Calculated properties

monoclinic Mo₉NiSi₆ [C2], V_{Mo}⁰ (15-fold site), 32-atom host supercell
functional: PBEsol
density of states within about 0.4 eV of the Fermi energy: 0.637 states/eV per atom

KRbReBr6 [F-43m]
functional: mTASK
remark: not the ground state; doubtful
me*: 1.79 m0

monoclinic AgBi₂O₃F [P2₁/m]
functional: HSEsol+SOC
calculated Eg (direct): 2.928 eV
mh* (harmonic average over directions): 1.136 m0

hexagonal ZrPo [P6₃/mmc], (10-10) surface, slab thickness = 16.3 Å
functional: BLYP
density of states within about 0.2 eV of the Fermi energy: 0.692 states/eV per atom

tetragonal Cu₂AgInTiSe₄ [P-42m]
functional: WC
remark: doubtful
mh* (harmonic average over directions): 0.959 m0

cubic RhAsS [P2₁3]
functional: LDA
atomic volume: 16 Å³ per atom

monoclinic lanthanum scandium oxide [P2₁/m], Sc_{La}⁰, 30-atom host supercell
functional: HSE06
mean outward relaxation of the nearest neighbours around the defect: -0.046 angstrom
maximum change in position of a host atom: 0.496 angstrom

zinc-blende BeS [F-43m], Mn substituting for Be, 1 in 27
functional: r²SCAN
a-axis lattice constant: 4.897 angstrom
mean dopant-site bond length (CN = 4): 2.313 angstrom
relative variation of the volume per atom: 1.754 %

Hf2Ge [I4/mcm], Au substituting for Hf, 1 in 16
functional: LDA
remark: doubtful: it includes the strain energy of another functional's geometry
substitution energy: 1.8 eV

tetragonal KRh₂As₂ [I4/mmm], (1 0 0) surface, slab thickness = 7.9 Å
functional: r²SCAN
work function: 4.2 eV

tetragonal NaMg₂AlSe₄ [I-42m], (1 0 0) surface, slab thickness = 12.6 Å
functional: BLYP+D3
remark: doubtful: it includes the strain energy of another functional's geometry
surface energy γ: 0.9 J m-2

trigonal Ni₃Au₂CuSn₆ [P-3m1], Cu_{Sn}⁰ (site 2 of 3), relative to the pure elements, supercell of 36 atoms
functional: r²SCAN
remark: doubtful
defect formation energy: 1.2 eV

CaPd2Sb [Pnma]
functional: PBEsol
bulk modulus B0: 91 GPa

PdAu2Sn2Sb2 [C2/m], (010) surface, 10.6 Å film
functional: PBEsol
work function: 4.5 eV

tetragonal FeNi₄Zn₃ [P4/mmm]
functional: LDA (VWN)
density of states within about 0.4 eV of the Fermi energy: 0.581 states/eV per atom
electron spin polarization in an energy window around EF: -19.96 %
highest spin moment of any atom: 2.491 μB

Pt3In2 [P63/mmc], Hf substituting for In (site 2 of 3), 1 in 16
functional: PBEsol
substitution energy: -0.9 eV